Simulation summary

## tetragonal (P42/nmc) HfO2 with La on 12.5% of the cation sites and compensating vacancies on 3.12% of the O sites, with the dopants filling adjacent cation planes in turn, normal to the polar phase's c axis, stress-free, Hf28La4O62 cell
HSE06 on r2SCAN+rVV10 geometries results
remark: not checked against measurements; the polar phase is strongly distorted; the tetragonal cell is distorted, and is tetragonal only on average
highest occupied state relative to that of the ferroelectric Pca2_1 phase (anion alignment): -0.19 eV
conduction band edge relative to that of the polar Pca21 phase, with levels aligned at the anions: 0.32 eV

## pristine tantalum (110) substrate, C atom (in C2H5N; bonded to 3 H and N) of reacted SiMe2(NMe2)2 (split into C4H12NSi (on Ta), C2H5N (on Ta) and H (on Ta)), coverage = 0.81/nm2
PBEsol ΔSCF on r2SCAN+rVV10 geometries results
remark: not checked against measurements; other products may be lower
work-function-corrected C 1s BE shift (adsorbate-free surface Φ added) relative to C bonded to 3 H and N in gas-phase Me2Si(NMe2)2: -0.59 eV